compound & symmetry & case & functional & calculated energy band gap [eV] & experiment \\
\hline
trigonal Zr3S5Te & P3m1 & - & HSE06+D3(BJ) & 0.00 & - \\
WMoIrNi & Pmmm & - & HSE06 & 0.00 & - \\
orthorhombic FeAs2 & Pnnm & at p = 4 GPa & GLLB-SC & 0.56 & FeAs2 (marcasite, Pnnm) at ambient pressure: band gap 0.2 eV \\
tetragonal AgAlSnS4 & I-4 & - & r²SCAN & 2.04 & - \\
tetragonal Hf2CrIn & P4/mmm & uniaxial strain ∥ [100]: +2.4%, transverse dimensions constant & HSE03+SOC & 0.00 & - \\
orthorhombic YPb2 & Cmcm & -0.75% isotropic strain within the (100) plane & r²SCAN & 0.00 & - \\
tetragonal HfPtCu2 & P4/mmm & - & HSE12s & 0.00 & - \\
orthorhombic Ca2Zn4B4ON & Cmmm & - & HSE06 & 0.00 & - \\
monoclinic ordered GaTe0.75Se0.25 & Pm & - & PBEsol+D3(BJ) & 0.00 & - \\
hexagonal BaHgO2 & P6_3/mmc & - & DD-RSH-CAM+SOC & 5.54 & - \\
hexagonal Ag2ScAlO4 & P-6m2 & superlattice with a 2 + 2 repeat & HSE06 & 2.96 & - \\
ZrSe2 & R-3m & at 4 GPa & r2SCAN0 & 1.23 & ZrSe2 (1T, P-3m1) at ambient pressure: band gap 1.1 eV \\
hexagonal MnCoGe & P63/mmc & +1.5% uniaxial strain along [11-20] & PBEsol+DMFT & 0.00 & - \\
hexagonal RbSi & P-62m & - & evGW0@PBEsol & 2.58 & - \\
Mg3Hg3Zn2O8 & P4mm & on the lattice of Mg3Cd3Zn2O8 & HSE06 & 0.00 & - \\
Nb5Hf & C2/m & -1.5% uniaxial strain along [100] & WC & 0.00 & - \\
rock-salt PbSe & Fm-3m & at 6 GPa & HSE06 & 0.38 & PbSe (NaCl type, Fm-3m) at ambient pressure: band gap 0.26 eV (at L) \\
cubic RhAsSe & P2_13 & - & MN12-SX & 1.88 & - \\
LaAu5 & F-43m & - & HSE06 & 0.00 & - \\
monoclinic Rb2ZrCl2Br4 & C2/m & uniaxial strain ∥ [010]: +2%, transverse dimensions constant & SCAN & 3.30 & - \\
trigonal B6P2AsSb3 & P3m1 & -1.6% isotropic strain within the (10-10) plane & HISS & 0.60 & - \\
trigonal Mg2SiO4 & P-3m1 & +2% isotropic strain within the (0001) plane & DD-RSH-CAM & 8.96 & unstrained Mg2SiO4 (forsterite, Pnma): band gap 8.7 eV (300 K, normal-incidence specular reflectance) \\
rhombohedral SrPtZn2 & R-3m & in the unit cell of SrPtAl2 & r²SCAN & 0.00 & - \\
triclinic BiSe2S3F & P1 & - & rVV10 & 0.00 & - \\